DFT results

Formula	System	Method	Remark	Result
amorphous Si3N4 with NH2 and NH surface densities of 4.3 and 4.3 nm⁻²	etch step (*N)3Si(NH2) + HCl(g) → (*N)3SiCl + NH3(g) (HCl replacing NH2), at the Si that starts bonded to N at 1.73, N at 1.73, N at 1.79 and N at 1.79 Å, whose 1.73 Å bond breaks, 1.16 nm² cell	HSE06-D3(BJ)//r²SCAN+rVV10	one patch of a glass that a learned potential made; one site of one small amorphous model; the saddle covers only a later part of the step; the surface is metastable, as it has a lower form	calculated E_gap (thin slab, incl. surface states, TS) 4.55 eV
H/Si(110) at a coverage of one H on every top-layer Si atom	etch step (*Si)SiCl3 + HCl(g) → *SiH + SiCl4(g) (HCl breaking the last Si-Si back bond; once the site has reacted with 2 HCl), 1.25 nm² cell	HSE06-D3(BJ)//r²SCAN+rVV10	its k-points omit Γ, so the gap may be too wide	calculated electronic gap of the starting thin slab model, counting surface states 2.11 eV; HOMO level of the slab before the etch step (E_vac = 0) -6.04 eV; vacuum-aligned LUMO level of the starting slab -3.93 eV
a-SiO2 (1.4 free OH nm⁻²)	etch step (*O)3Si(OH) + HCl(g) → (*O)3SiCl + H2O(g) (HCl replacing OH), at the Si that starts bonded to O at 1.62, O at 1.63, O at 1.65 and O at 1.66 Å, whose 1.62 Å bond breaks, 1.45 nm² cell	HSE06-D3(BJ)//r²SCAN+rVV10	one patch of a glass that a learned potential made; one site of one small amorphous model; the surface is metastable, as it has a lower form	calculated electronic gap of the starting thin slab model, counting surface states 6.89 eV; HOMO level of the slab before the etch step (E_vac = 0) -8.95 eV; vacuum-aligned LUMO level of the starting slab -2.05 eV; calculated Eg (thin slab with surface states, after the step, any gaseous product desorbed) 6.89 eV; highest occupied eigenvalue of the reacted slab, referenced to the vacuum level, with no gas-phase products present -8.90 eV; lowest unoccupied eigenvalue of the reacted slab, referenced to the vacuum level, with no gas-phase products present -2.01 eV